DFT results

Q: What does PBEsol + transition-state theory with r2SCAN vibrations give for Al3 Hf1 in I4/mmm, no. 139 (D0_22 structure, 0.2 at.% excess Al) (remark: the same calculation in r2SCAN missed its lab check on diffusion in compounds; a lower path may exist)?
A: The activation energy for net-transport (non-tracer) diffusion of whole formula units along the c axis at 300 °C is 4.71 eV, the common logarithm of the c-axis net-transport diffusivity (not the tracer value) of whole formula units in cm²/s at 100 °C is -64.8, the common logarithm of the c-axis net-transport diffusivity (not the tracer value) of whole formula units in cm²/s at 300 °C is -42.6 and the common logarithm of the c-axis net-transport diffusivity (not the tracer value) of whole formula units in cm²/s at 400 °C is -36.5.